Computed values

Within r2SCAN meta-GGA, a Zn atom (bonded to 4 O; 3.34 Å from the defect) at an O vacancy (charge 0; the missing O was bonded to 1 Ga and 3 Zn; nearest metals Ga at 1.5 Å, Zn at 1.6 Å, Zn at 2.7 Å, Zn at 2.8 Å and Zn at 3.1 Å) in amorphous Ga-Zn mixed oxide with a molar Ga-to-Zn ratio of 1:5 (remark: not checked against measurements; a learned potential made the glass; with the core hole its sign may differ) is found to have an initial-state contribution to the Zn 1s binding energy shift from the average over Zn atoms in the defect-free film of 0.08 eV and a change in the atom's initial-state Zn 1s binding energy on introducing the defect of 0.00 eV. Within r2SCAN meta-GGA, a Zn atom (bonded to 5 O; 3.29 Å from the defect) at interstitial H (charge -1; as H on metal; nearest metals In at 1.9 Å, In at 2.0 Å, Zn at 2.8 Å, In at 2.9 Å and Zn at 3.1 Å) in amorphous In-Zn mixed oxide with a molar In-to-Zn ratio of 1:2 (remark: not checked against measurements; a learned potential made the glass; usually not the lowest form at this charge; without the cell's charged background, about 0.2 eV higher per unit of positive charge; with the core hole its sign may differ) is found to have an initial-state contribution to the Zn 1s binding energy shift from the average over Zn atoms in the defect-free film of -0.11 eV and a change in the atom's initial-state Zn 1s binding energy on introducing the defect of -0.09 eV. Within r2SCAN meta-GGA, a Zn atom (bonded to 4 O; 2.53 Å from the defect) at interstitial H (charge -1; as H on metal; nearest metals In at 1.8 Å, Zn at 2.5 Å, Zn at 2.6 Å, Zn at 2.7 Å and Zn at 3.2 Å) in amorphous In-Zn oxide (In:Zn = 1:3) (remark: not checked against measurements; a learned potential made the glass; usually not the lowest form at this charge; without the cell's charged background, about 0.2 eV higher per unit of positive charge; with the core hole its sign may differ) is found to have an initial-state contribution to the Zn 1s binding energy shift from the average over Zn atoms in the defect-free film of -0.33 eV and a change in the atom's initial-state Zn 1s binding energy on introducing the defect of -0.43 eV.